Crystal  Symmetry  Method  Electron effective mass for density of states calculations [m_e]  Effective DOS Nc (T = 300 K) [per cm³]  Energy separation to the next conduction band of the same spin [eV]  Energy of the opposite-spin conduction band minimum above the CBM [eV]  Hole DOS mass mdh [m_e]  Valence band effective density of states Nv at room temperature [per cm³]
AlFeLiF₆  P4₂nm  r²SCAN+U  40  6.4e+21  0.00  0.56  32  4.5e+21